Computed values

- TiAlAs2 [P-4m2]: SevenNet-l3i5 (machine-learned potential) lowest Γ-point phonon frequency excluding acoustic modes (imaginary reported as negative) 61.49 1/cm
- hexagonal Pb2RbPBr2 [P-6m2], +2% biaxial strain in the (0001) plane, other dimensions held: PET-MAD-S 1.6 (machine-learned potential) lowest Γ-point phonon frequency excluding acoustic modes (imaginary reported as negative) 26.38 1/cm
- hcp Li [P63/mmc]: GGA-PBEsol (remark: doubtful) lowest Γ-point phonon frequency excluding acoustic modes (imaginary reported as negative) 125.7 1/cm
- monoclinic V2WNbO8 [P2/m]: MACE-MPA-0 (machine-learned potential) (remark: doubtful: it relaxed to a cell whose proportions differ from the given one's by over 8%) lowest Γ-point phonon frequency excluding acoustic modes (imaginary reported as negative) -153.9 1/cm
- marcasite-type RuP2, +3% uniaxial strain along [100]: r²SCAN lowest Γ-point phonon frequency excluding acoustic modes (imaginary reported as negative) 189.5 1/cm
- cubic YLa3N [Pm-3m], on the lattice of La3InN: MACE-MPA-0 (machine-learned potential) lowest Γ-point phonon frequency excluding acoustic modes (imaginary reported as negative) 48.62 1/cm
- CuAu-ordered InGaSb2 [P-4m2]: PET-OMat-S (machine-learned potential) lowest Γ-point phonon frequency excluding acoustic modes (imaginary reported as negative) 41.23 1/cm
- rhombohedral TiLi7O6 [R3]: SevenNet-0 (machine-learned potential) lowest Γ-point phonon frequency excluding acoustic modes (imaginary reported as negative) 125.9 1/cm